Computed values

Cs2CdIBr3 [P4/nmm] was studied in HSE06, where its calculated band-gap energy equals 3.27 eV.
Within r2SCAN, Li$_4$Ti$_3$Cl$_8$ [R3m, #160] is found to have a calculated density of 2.82 g/cm3, an energy above the convex hull of competing phases of 181 meV atom⁻¹ and an energy of cohesion of 3.70 eV atom⁻¹.
ScHf2TiN5 [Cm] was studied in PBEsol, where its formation energy from the elements equals -1.74 eV atom⁻¹.
Within r2SCAN, Fe$_3$Co$_4$Ga [R$\bar{3}$m, #166] is found to have a calculated density of 8.57 g/cm3, an energy above the convex hull of competing phases of -3 meV atom⁻¹, an energy of cohesion of 4.71 eV atom⁻¹ and a DOS(E$_F$) of 0.15 per eV per atom.
Within r²SCAN+U, La$_2$MnO$_4$ [Cmce, #64] is found to have a largest site-resolved magnetic moment of 4.04 μ_B, a saturation magnetic polarisation J$_s$ of 0.00 T and a FM stabilisation energy against the most favourable competing order of -64 meV per magnetic atom.
Within r2SCAN, CsAu$_2$TaS$_4$ [P2, #3] is found to have a volume of 31.1 Å³/atom.
Within PBE, KLa$_2$VO$_5$ [I4/mcm, #140] is found to have a largest site-resolved magnetic moment of 1.15 μ_B, a saturation magnetic polarisation J$_s$ of 0.00 T and a FM stabilisation energy against the most favourable competing order of -7 meV per magnetic atom.
BaBeP2O7 [C2] was studied in DD-r²SCANH with spin-orbit coupling, where its calculated band-gap energy equals 9.88 eV.
Within r2SCAN, L21 Co$_2$FeSn is found to have a volume of 13.2 Å³/atom.
Within r2SCAN, Ho$_2$Lu$_4$O$_9$ [Cm, #8] (remark: 4f moments left out) is found to have a net magnetization of 0.00 μ_B/atom.
Au$_2$O$_2$(NO$_3$) [C2/m, #12] was studied in r²SCAN+rVV10, where its formation energy from the elements equals -0.03 eV atom⁻¹.
Li$_2$TaSbO$_6$ [R3, #146] was studied in DD-r²SCANH with spin-orbit coupling, where its calculated band-gap energy equals 5.93 eV.
SrAlPbH [P-3m1] was studied in r²SCANh, where its calculated band-gap energy equals 0.79 eV.
Within PBE, TaPtSi [P21/m] is found to have a net magnetization of 0.00 μ_B/atom.
BaRuZnSb2 [P4/nmm] was studied in r2SCAN, where its incompressibility equals 54 GPa.
GaOI [Pca2$_1$, #29] was studied in r²SCAN+D4, where its net magnetization equals 0.00 μ_B/atom.
Within r2SCAN, BaGeN2 [Cmce] is found to have a volume of 16.6 Å³/atom.
Within r2SCAN, BaLu$_2$ZnO$_5$ [I4/mcm, #140] is found to have an electronic dielectric permittivity ε$_{el}$ (r2SCAN meta-GGA) of 4.38.
NiPdGe$_2$ [P2$_1$/m, #11] was studied in r2SCAN, where its calculated band-gap energy equals 0.00 eV.
Cs2HgCoCl6 [I4/mmm] was studied in r²SCAN+rVV10, where its formation energy from the elements equals -1.55 eV atom⁻¹.
Within r2SCAN, GdRuZn$_2$ [Fm$\bar{3}$m, #225] is found to have a calculated density of 9.39 g/cm3, an energy above the convex hull of competing phases of 241 meV atom⁻¹, an energy of cohesion of 3.41 eV atom⁻¹ and a DOS(E$_F$) of 0.77 per eV per atom.
BaS2O7 [C2] was studied in r2SCAN, where its volume equals 15.8 Å³/atom.
Mn4O3S [I222] was studied in PBE, where its largest site-resolved magnetic moment equals 3.56 μ_B, its saturation magnetic polarisation J$_s$ equals 0.00 T and its FM stabilisation energy against the most favourable competing order equals -426 meV per magnetic atom.
KInP [C2/m, #12] was studied in r²SCAN+rVV10, where its calculated density equals 3.85 g/cm3 and its energy of cohesion equals 2.91 eV atom⁻¹.
Within r²SCAN+U, manganese(II) carbonate [P6322] is found to have a calculated band-gap energy of 3.35 eV.
ScTa$_3$S$_6$ [P6$_3$22, #182] was studied in r2SCAN, where its shear modulus μ equals 68.1 GPa and its modulus of elasticity in tension equals 166 GPa.
Within r2SCAN, SmIrBi [P$\bar{6}$2m, #189] (remark: 4f moments left out) is found to have a net magnetization of 0.00 μ_B/atom.
When Hg4SiS6 (Cc) is measured, the density is 6.67 g/cm³ (monoclinic). Hg4SiS6 [Cc] was studied in r²SCANh, where its calculated smallest direct gap equals 1.29 eV, its calculated energy gap including spin-orbit interaction equals 1.26 eV, its calculated density equals 6.50 g/cm3 and its energy above the convex hull of competing phases equals 11 meV atom⁻¹.
Within rev-vdW-DF2, Lu2SbSe3I3 [Cm] is found to have a net magnetization of 0.00 μ_B/atom.
PaTl3 [Pm-3m] was studied in r2SCAN, where its volume equals 26.7 Å³/atom.
Within r2SCAN, Mg$_2$PtSi [P6$_3$/mmc, #194] is found to have a calculated density of 6.58 g/cm3, an energy above the convex hull of competing phases of 196 meV atom⁻¹, an energy of cohesion of 3.91 eV atom⁻¹ and a DOS(E$_F$) of 0.30 per eV per atom.
Within r²SCAN+U, BaCo$_2$O$_4$ [Cmce, #64] is found to have a net magnetization of 0.00 μ_B/atom.